Simulation summary

magnesite (MgCO3) (R-3c) by r2SCAN0 -> static dielectric constant κ 6.3; vs observed: static permittivity = 8.1 (298 K)